Calculated properties

Compound & Space group & System & Method & Remark & Result \\
\hline
SbNO2F6 & Cmmm & - & r2SCAN+D3(BJ) & doubtful & electron effective mass m* 7.16 m0 \\
AgBC4PN3 & R3m & +2.4% uniaxial strain along [11-20], other dimensions held & r2SCAN & - & E(ε) − E(0) 1.054 meV per atom; tension-positive uniaxial stress 0.936 GPa \\
Ti$_{3}$GaN & Cmcm & - & HSE12s & - & calculated VBM–CBM gap 0.00 eV \\
Ag$_{5}$Au$_{2}$ & I4/mmm & under biaxial strain of -2% in the (100) plane & SevenNet-l3i5 (machine-learned potential) & - & mean atomic volume 17.8 A^3/atom \\
RhCo$_{2}$Ir$_{2}$Al$_{5}$ & P4/mmm & - & r2SCAN & - & mean atomic volume 12.6 A^3/atom \\
CoNi$_{2}$Ga & P4/mmm & under biaxial strain of -1% in the (001) plane & r2SCAN & - & lattice parameter a 3.573 Å; c-axis lattice parameter 3.523 Å; ρ 9.085 g/cm3; average distance from each atom to its closest neighbor 2.509 Å; shortest Co nearest-neighbour distance 2.509 Å; distance from Co to its farthest first-shell neighbor 2.526 Å \\
MgZrAu & P-62m & - & HSE06 & - & mean atomic volume 19.9 A^3/atom \\
Cd$_{2}$SnGeAs$_{4}$ & I-42m & +4.5% [110]/[001] shear strain & PBEsol & - & electronic density of states near the Fermi level (within about 0.2 eV) 0.114 states/eV per atom; E(ε) − E(0) 5.354 meV per atom; shear stress σ$_{s}$ 1.422 GPa \\